## pre-reaction complex of the gas-phase protolysis RhCl3 + HN(CH3)2 → Rh(N(CH3)2)Cl2 + HCl, multiplicity: singlet
ωB97X-D3(BJ) results
sum of Hirshfeld charges on the atoms of the first reactant: -0.39 e

## hexagonal La2O3 (P-3m1), F on O's site next to N on O's site, charge -1, spin 1/2, on the O site with 6 La at a mean 2.73 Å and the O site with 4 La at a mean 2.39 Å, about Cs symmetry, nucleus: N with 4 La at 2.30 to 2.40 Å, part of the defect, 4.63 Å from the atom with the most spin
PBEsol on HSE06 geometries results
remark: this charge is never the stable one; the defect's images may have set the spin's place
isotropic ¹⁴N hfcc: -0.02 MHz
dipolar hyperfine coupling T of ¹⁴N (A∥ = A_iso + 2T): 1.28 MHz
¹⁴N NQCC: 0.82 MHz
site spin magnetisation (Voronoi-cell integration): 0.049 electrons

## silicon carbide (F-43m), under (110)[1-10] shear, all other stress components relaxed
DFT-r2SCAN results
strain perpendicular to the slip plane at a shear strain of 1.4%: 0.0 %
strain perpendicular to the slip plane at a shear strain of 3.5%: -0.1 %
strain perpendicular to the slip plane at a shear strain of 7%: -0.3 %
strain perpendicular to the slip plane at a shear strain of 10.5%: -0.6 %
strain perpendicular to the slip plane at a shear strain of 14%: -1.1 %
strain perpendicular to the slip plane at a shear strain of 17.5%: -1.7 %

## (101)-oriented alpha-cristobalite SiO2 with a silanol number of 4.9 OH/nm2 (all single silanols), reaction Y-O-H* + InMe3 → Y-O-InMe2* + CH4 (next cycle's ligand exchange; following O-H* + YCp3 → O-Y(C5H5)2* + CpH and then O-Y(C5H5)2* + H2O → O-Y(C5H5)(OH)* + CpH and then O-Y(C5H5)(OH)* + H2O → O-Y(OH)2* + CpH; the grafted Y is bonded to three O and one OH of the surface), simulation cell of area 1.63 nm²
r2SCAN+rVV10 results
remark: a surface group had already gained or lost an atom, unlike in the equation; the reference surface relaxed to a lower form; the starting fragment isn't quite the equation's
saddle-point distance R(H···C) of the bond formed in the reaction: 1.42 Å
saddle-point distance R(In···O) of the bond formed in the reaction: 2.22 Å
TS bond length of the scissile O-H bond: 1.23 Å
TS bond length of the scissile In-C bond: 2.47 Å
saddle-point imaginary-mode frequency (lower bound): 1310 cm^-1

## P monomer on Nb(110)
DFT-PBEsol results
remark: not checked against measurements
adatom binding energy relative to the free atom (negative = bound): -5.958 eV

## ruthenium (P63/mmc), Mo-N pair (Mo on Ru's site and interstitial N), 96-atom host supercell
RPBE on rescaled r2SCAN geometries results
remark: not checked against measurements
maximum binding energy among the configurations examined (attraction positive): 0.391 eV

## perovskite CaTiO3 with 4 Nd for Ca and 4 Al for Ti in 8 formula units, one quasi-random cell, stress-free, space group P1, pseudocubic axes a ≤ b ≤ c, single domain at 0 K and fixed strain
r2SCAN+rVV10 with PBEsol's Born charges and ε∞ results
remark: this method missed its lab check; the perovskite cell's tilts and polarity may come from its cation order; the cell is polar, so this may be a frozen ferroelectric's response; r2SCAN+rVV10 overestimates undoped CaTiO3's permittivity
avg. static dielectric constant κ: 38.5
εa(0): 41.0
b-axis static dielectric constant: 34.0
c-axis static dielectric constant: 40.4

## SiH3CH3 adsorbate on Mo5Si3(110), Si-terminated
detailed balance with unit sticking on r2SCAN+rVV10//rev-vdW-DF2 results
remark: the same calculation in rev-vdW-DF2 missed its lab check on binding energies; some starts fell apart, so it may be short-lived
log10(k_des/s⁻¹) at 200 °C: 2.2
log10(k_des/s⁻¹) at 300 °C: 4.7
log10(k_des/s⁻¹) at 400 °C: 6.4

## a single Ta adatom on Pd(111)
RPBE results
remark: the same calculation in r2SCAN+rVV10 missed its lab check on metal adatoms; the program warned about an electronic state; the slab's magnetism may be an artefact
adatom binding energy relative to the free atom (negative = bound): -6.661 eV

## amorphous Ga-Zn mixed oxide with a molar Ga-to-Zn ratio of 5:1, O atom (bonded to 2 Ga and 1 Zn at 1.81 to 2.03 Å), pristine structure from quench run 3
r2SCAN with semicore states results
remark: such values missed their lab check; a learned potential made the glass
electric quadrupole coupling constant C_Q of the O-17 nucleus: 4.42 MHz

## GeSe2 (amorphous), one Kr atom, lowest-energy solute site in one amorphous cell, centred 3.57 Å from the nearest atom of the solute-free host, minimum solute–host separation r(Kr–Se) = 3.72 Å
rev-vdW-DF2 on r2SCAN+rVV10 geometries results
remark: not checked against measurements; a learned potential made the glass
solution energy E_sol (gas-phase reference, negative = bound): -0.25 eV

## surface step Al(CH3)F2* → AlF2* + CH3* on Al-terminated ZrAl3(110) with the D0₂₃ structure
harmonic transition-state theory on optB88-vdW//rev-vdW-DF2 results
remark: the same calculation in rev-vdW-DF2 missed its lab check on barriers
log10 of the rate constant of the forward reaction in s⁻¹ at 200 °C: 8.0
log10 of the rate constant of the forward reaction in s⁻¹ at 300 °C: 8.9
log10 of the rate constant of the forward reaction in s⁻¹ at 400 °C: 9.5
log10(k_rev/s⁻¹) at 300 °C, per site at unit coverages: 12.4
common logarithm of the reaction probability per molecule striking the surface from the gas at 300 °C: 0.0

## Cr adsorbed on free-standing monolayer 1T-PtSe2
rev-vdW-DF2 results
remark: the same atoms are lower as another defect; not checked against measurements
binding energy of the free neutral atom to the sheet (positive if bound): 2.04 eV

## rhenium (P63/mmc), free-standing 0.89 nm thick (0001) film, 4-layer slab at 300 K, current in the [1-100] direction
RPBE on rescaled r2SCAN geometries results
remark: not checked against measurements
ballistic Landauer conductance per unit width at μ − EF = -0.2 eV: 15.8 G₀/nm
ballistic Landauer conductance per unit width at μ − EF = -0.1 eV: 15.6 G₀/nm
ballistic Landauer conductance per unit width at μ − EF = +0.1 eV: 12.3 G₀/nm
ballistic Landauer conductance per unit width at μ − EF = +0.2 eV: 12.1 G₀/nm

## wurtzite AlN (P63mc), Ga on Al's site next to Hf on Al's site, charge 0, spin 1/2, about C1 symmetry, nucleus: Al with 4 N at 1.87 to 1.90 Å, 5.34 Å from the atom with the most spin
DFT-HSE06 results
²⁷Al quadrupolar coupling constant: 2.32 MHz
quadrupolar asymmetry parameter ηQ: 0.67
site spin magnetisation (Voronoi-cell integration): 0.007 electrons
integrated s spin density inside the atomic PAW sphere: 0.003 electrons
p contribution to the site's PAW-sphere spin magnetisation: 0.002 electrons
d-orbital spin population in the atom's PAW sphere: 0.001 electrons

## LaCl3(10-10), ligand transfer Cl* + Al(CH3)3 → CH3* + AlCl(CH3)2, which hands CH3 to a top La atom (originally bonded to 8 Cl), 1.96 nm² cell
ωB97M-V//r2SCAN+rVV10 results
remark: r2SCAN+rVV10 missed its lab check on barriers; a lower path may exist
barrier height measured from the adsorbed state: 1.52 eV
ETS − E_separated reactants: 0.48 eV
reverse barrier height referenced to the adsorbed products: 0.04 eV
effective barrier including desorption, defined as the largest rise from any state to a later state: 2.09 eV

## aqueous-phase hydrolysis of the Si-O linkage by water in the SiF3-OSi(OH)3 cluster representing SiO2, associative mechanism, in pure water, 6 extra water molecules treated explicitly
ωB97M-V/SMD//B3LYP-D4 results
remark: this method missed its lab check; the change with temperature is unreliable
Δ‡G at 80 °C (greatest increase from the reactants or any preceding local minimum): 30.0 kJ/mol
decadic logarithm of the Eyring–Polanyi rate per bond in s⁻¹ at 80 °C in neat water: 8.4
Δ‡G at 160 °C (greatest increase from the reactants or any preceding local minimum): 47.7 kJ/mol
decadic logarithm of the Eyring–Polanyi rate per bond in s⁻¹ at 160 °C in neat water: 7.2

## a-InGaZnO (In:Ga:Zn = 10:1:1), O atom (bonded to 3 In and 2 Zn; to 3 In and 1 Zn without the defect; 3.06 Å from the defect) at interstitial H (charge -1; as a hydroxyl; nearest metals Ga at 2.4 Å, In at 2.6 Å, In at 2.7 Å, In at 2.7 Å and In at 3.2 Å)
DFT-r2SCAN results
remark: such values missed their lab check; a learned potential made the glass; metals trap two of the electrons, and in HSE06 such forms are almost never as stable as charge +1; includes a lasting rearrangement of the glass; the sign means little, as η is near 1
electric quadrupole coupling constant C_Q of the O-17 nucleus: -1.94 MHz
ηQ: 1

## O monomer on W(100)
transition-state theory on PBEsol with r2SCAN+rVV10's prefactor results
remark: the same calculation in r2SCAN+rVV10 missed its lab check on barriers
rate constant k_hop(25 °C) per path, easiest direction: 15 s⁻¹
rate constant k_hop(100 °C) per path, easiest direction: 3800 s⁻¹
rate constant k_hop(250 °C) per path, easiest direction: 2.1e+06 s⁻¹
rate constant k_hop(400 °C) per path, easiest direction: 7e+07 s⁻¹

## molybdenum phosphide (P-6m2), point defect Na_i
optB86b-vdW on r2SCAN geometries results
remark: not checked against measurements
solution energy of Na relative to bulk Na: 7.40 eV

## zinc-blende GaAs (F-43m), Ga on As's site next to N on As's site, charge 0, spin 1, about Cs symmetry, nucleus: As with 4 Ga at 2.45 to 2.47 Å, 4.02 Å from the atom with the most spin, mean of 2 alike, the higher in isotropic coupling's size of 2 such
r2SCAN on HSE06 geometries results
remark: the ground state is unsure; the isotropic part lacks core polarization; in a test radical the isotropic part was over 25% off the all-electron value
⁷⁵As isotropic hfcc: 27.3 MHz
⁷⁵As dipolar hyperfine coupling A_dip (A∥ = A_iso + 2A_dip): 9.26 MHz

## HZO (Pc), point defect Y_Hf, polar orthorhombic phase, Hf and Zr in alternate (001) planes, charge +1, spin 1, about C1 symmetry, nucleus: Zr with 7 O at 2.06 to 2.24 Å, 4.21 Å from the atom with the most spin
r2SCAN on HSE06 geometries results
remark: a lower, rearranged state exists; the defect's images may have set the spin's place; the isotropic part lacks core polarization; in a test radical the isotropic part was over 25% off the all-electron value
axial hyperfine parameter b of ⁹¹Zr (defined by A∥ = a + 2b): -0.24 MHz

## amorphous In-Zn oxide (In:Zn = 1:5), O atom (of a hydroxyl; neighbours Zn at 1.91 Å (which has 4 O), Zn at 1.94 Å (4 O), Zn at 2.13 Å (5 O); H at 0.994 Å; 0.99 Å from the defect) at interstitial H (charge -1; as a hydroxyl; nearest metals Zn at 2.0 Å, Zn at 2.3 Å, Zn at 2.5 Å, Zn at 2.5 Å and Zn at 2.8 Å)
LAK on r2SCAN geometries results
remark: such values missed their lab check; a learned potential made the glass; it may ionize in a larger cell; metals trap two of the electrons, and in HSE06 such forms are almost never as stable as charge +1; the sign means little, as η is near 1
electric quadrupole coupling constant C_Q of the O-17 nucleus: -4.79 MHz
ηQ: 0.80

## zinc-blende BP (F-43m), interstitial N, charge -1, no free-carrier scattering, 1e20 defects/cm³, 300 K, relaxation-time approximation
r2SCAN + T-matrix and Boltzmann transport results
remark: this method missed its lab check on dopants that give free carriers; may not be converged in the phonon mesh; rough, as an atom is too loosely held to be harmonic
upper cutoff frequency for 50% of the cumulative phonon thermal conductivity: 4.1 THz
phonon mean free path Λ corresponding to a normalized cumulative thermal conductivity of 50%: 720 nm

## defect complex of N_O and H near the interface of amorphous HfO2 on amorphous In2O3, d_int = 5.5 Å (in a-In2O3, from interface #1)
DFT-HSE06 results
remark: one site in one model; the passivant doesn't stay bonded at the defect
net spin magnetic moment in charge state +5: 1 μ_B
largest atomic Hirshfeld spin population, on N, charge state +5: 0.56 μ_B

## a shorted capacitor of tetragonal (P4mm) PbTiO3 (001) between Ni-ended NiAl(001) electrodes, 16 cation planes thick, ending in TiO2 below and PbO above, CsCl-type NiAl strained to fit the film, abrupt single-domain model, polarized away from the top interface, at the interface that the polarization points toward
r2SCAN+rVV10 results
remark: not checked against measurements
N_contacts/A for O(film)–Ni(electrode): 13.3 per nm²
d_min(O_film–Ni_electrode): 1.93 Å
average contact length d_avg from oxygen in the film to nickel in the electrode: 1.93 Å
N_contacts/A for Ti(film)–Ni(electrode): 26.6 per nm²
d_min(Ti_film–Ni_electrode): 2.64 Å
average contact length d_avg from titanium in the film to nickel in the electrode: 2.64 Å

## C (Fd-3m), S on C's site next to interstitial H, charge 0, spin 1/2, about Cs symmetry, nucleus: C with 4 C at 1.54 to 1.57 Å, 2.8 Å from the atom with the most spin
r2SCAN on HSE06 geometries results
remark: in a test radical the isotropic part was over 25% off the all-electron value
isotropic ¹³C hyperfine coupling constant: 19.0 MHz
¹³C anisotropic hyperfine parameter b (A∥ = a + 2b): 0.53 MHz

## polar orthorhombic (Pca21) ZrO2 with Ba on 3.12% of the cation sites and Mo on 3.12% of the cation sites, zero pressure, one Zr30BaMoO64 SQS
r2SCAN+rVV10 results
remark: not checked against measurements
average high-frequency dielectric constant ε∞: 5.16

## CH3C(CH2)OH* → CH3C(CH)OH* + H* on Ir(100)
harmonic transition-state theory on optB88-vdW//rev-vdW-DF2 results
remark: the same calculation in rev-vdW-DF2 missed its lab check on barriers
log10 of the rate constant of the forward reaction in s⁻¹ at 200 °C: 9.6
log10 of the rate constant of the forward reaction in s⁻¹ at 300 °C: 10.2
log10 of the rate constant of the forward reaction in s⁻¹ at 400 °C: 10.6
log10(k_rev/s⁻¹) at 300 °C, per site at unit coverages: 7.2
common logarithm of the reaction probability per molecule striking the surface from the gas at 300 °C: 0.0

## wurtzite GaN (P63mc), interstitial Fe, charge +1, 3 unpaired electrons
DFT-r2SCAN results
shortest Fe–N distance around Fe (×3): 2.10 Å
Fe–N stretching force constant for the 3 nearest N neighbors: 6.3 eV/Å²
shortest Fe–Ga distance around Fe (×3): 2.30 Å
Fe–Ga stretching force constant for the 3 nearest Ga neighbors: 9.1 eV/Å²
distance from Fe to each of its 4th through 6th closest N neighbors: 2.52 Å
Fe–N stretching force constant for the 4th to 6th nearest N atoms: 1.2 eV/Å²

## amorphous In-Ga oxide (In:Ga = 3:1), O atom (bonded to 2 In and 1 Ga; 3.50 Å from the defect) at an O vacancy with one H 3.6 Å away (charge -1; as H on metal; the missing O was bonded to 3 In and 1 Ga; the metals nearest to the vacant site are Ga at 1.3 Å, In at 1.7 Å, In at 2.6 Å, In at 2.6 Å and In at 3.7 Å)
LAK on r2SCAN geometries results
remark: such values missed their lab check; a learned potential made the glass; metals trap two of the electrons, and in HSE06 such forms are almost never as stable as charge +1
electric quadrupole coupling constant C_Q of the O-17 nucleus: 5.19 MHz

## (11-25)/(11-25) symmetric tilt interface with common [1-100] axis between two grains of hcp Zr
DFT-r2SCAN results
remark: r2SCAN puts another bulk phase lower; may depend on the cell's size; the boundary is a wide layer
largest interstitial site radius, taken to the nearest atomic centre rather than the atom's surface: 2.31 Å